Computed values

| Crystal | Functional | Remark | Result |
|---|---|---|---|
| melt-quenched amorphous hafnium tantalum zirconium oxide (Hf0.4Ta0.3Zr0.3O2.15) | r²SCAN | a learned potential made the glass | static dielectric constant 20.840 |
| melt-quenched amorphous Te-Se-Ge-Si (28 at.% Se, 25 at.% Ge and 6 at.% Si, balance Te) | r2SCAN+rVV10 | a learned potential made the glass | density 4.803 g/cm³; Young's modulus 19.929 GPa; mean coordination 2.643; mean bond length 2.530 Å; formation energy -0.080 eV/atom |
| melt-quenched amorphous hafnium zinc oxide (Hf0.63Zn0.37O1.63) | r²SCAN | a learned potential made the glass | static dielectric constant 17.408 |
| melt-quenched amorphous bismuth lead barium oxide (Bi0.43Pb0.37Ba0.2O1.215) | r2SCAN+rVV10 | a learned potential made the glass; this method failed its lab check; its conductivities tend to be low | Allen-Feldman thermal conductivity (600 K) 0.377 W/(m K) |